Computed values

With r2SCAN+rVV10, we obtain for C₁₀H₁₈N₈O₁₄U (space group P-1) a per-atom electron population of the occupied U(6d) states of 1.7, a band center ε_6d − E_VBM of occupied U states of -4.04 eV, a per-atom electron population of the occupied U(5f) states of 2.6, a band center ε_5f − E_VBM of occupied U states of -2.02 eV, a per-atom electron population of the occupied C(2p) states of 2.9 and a band center ε_2p − E_VBM of occupied C states of -4.79 eV.
With r2SCAN, we obtain for Sc₂ZrSnB (space group P4/mmm) a per-atom electron population of the occupied Sn(5p) states of 3.3, a barycentre of the filled part of the Sn 5p band referenced to the Fermi energy of -2.52 eV, a per-atom electron population of the occupied B(2p) states of 2.7 and a barycentre of the filled part of the B 2p band referenced to the Fermi energy of -2.05 eV.
Calculations on Ti2Pt2Cu2ZnAl (space group P-4m2) with r2SCAN yield a per-atom electron population of the occupied Zn(3d) states of 10, a barycentre of the filled part of the Zn 3d band referenced to the Fermi energy of -7.41 eV, a per-atom electron population of the occupied Al(3p) states of 2.7 and a barycentre of the filled part of the Al 3p band referenced to the Fermi energy of -3.74 eV.
With r2SCAN, we obtain for NaGaW₂O₈ (space group P2/c) a per-atom electron population of the occupied O(2p) states of 4.8 and a band center ε_2p − E_VBM of occupied O states of -2.25 eV.
With r2SCAN, we obtain for TbAgSe2 (space group I41md) a per-atom electron population of the occupied Ag(4d) states of 9.9, a band center ε_4d − E_VBM of occupied Ag states of -3.76 eV, a per-atom electron population of the occupied Tb(5d) states of 1.8, a per-atom electron population of the occupied Se(4p) states of 4.8 and a band center ε_4p − E_VBM of occupied Se states of -3.14 eV.
With r2SCAN, we obtain for olivine-type Cd2GeO4 (space group Pnma) a per-atom electron population of the occupied O(2p) states of 5.2 and a band center ε_2p − E_VBM of occupied O states of -2.33 eV.
With r2SCAN, we obtain for Nb3V2Ge3 (space group P63/mcm) a per-atom electron population of the occupied Ge(4p) states of 3.0 and a barycentre of the filled part of the Ge 4p band referenced to the Fermi energy of -3.75 eV.
With r2SCAN+rVV10, we obtain for C₈H₂₀Cl₅Hg₂N (space group P-1) a per-atom electron population of the occupied N(2p) states of 3.1, a band center ε_2p − E_VBM of occupied N states of -6.12 eV, a per-atom electron population of the occupied H(1s) states of 0.7, a band center ε_1s − E_VBM of occupied H states of -4.36 eV, a per-atom electron population of the occupied Hg(5d) states of 9.9 and a band center ε_5d − E_VBM of occupied Hg states of -5.02 eV.